First-principles data

| Compound | Space group | Functional | Result |
|---|---|---|---|
| Pd5YGe | P4/mmm, #123 | r²SCAN | average QTAIM atomic volume of Y 13.2 Å³; average QTAIM atomic volume of Pd 18.3 Å³; average QTAIM atomic volume of Ge 12.8 Å³ |
| BaAu2Ge2 | I4/mmm | r²SCAN | average QTAIM atomic volume of Ba 25.8 Å³; average QTAIM atomic volume of Au 26.0 Å³; average QTAIM atomic volume of Ge 19.3 Å³ |
| CoRe2O8·4H2O | P-1, #2 | r2SCAN+U+rVV10 | average QTAIM atomic volume of Co 9.1 Å³; average QTAIM atomic volume of Re 11.2 Å³; average QTAIM atomic volume of O 17.0 Å³; average QTAIM atomic volume of H 1.8 Å³ |
| YAsS | P4/nmm, #129 | r²SCAN | average QTAIM atomic volume of Y 14.2 Å³; average QTAIM atomic volume of As 22.6 Å³; average QTAIM atomic volume of S 25.2 Å³ |